Calculated properties

## Cs2Ba2Mg3C6O18 (R-3)
HSE06+D3 results
heat of formation: -2.18 eV per atom

## Th3Ca2(0001) slab (P-3m1)
r²SCAN+rVV10 results
surface energy γ: 0.61 J m-2